DFT results

Nb1 O1 S1 (Pm) by HSE06+D3(BJ) (remark: doubtful: the cell and its end members may not have kept one structure) → mixing energy relative to NbO₂ and NbS₂ in the R3m structure 19.51 meV atom⁻¹
Hf1 Li1 Pt1 Tl1 (F-43m) by HSE06 → V/N 17.1 Å³/atom
Li1 S2 Sc1 (I4₁/amd) by HSE06 → theoretical minimum direct band gap 2.278 eV
O3-NaCoO₂ (R-3m) by HSE06 → theoretical band gap 4.05 eV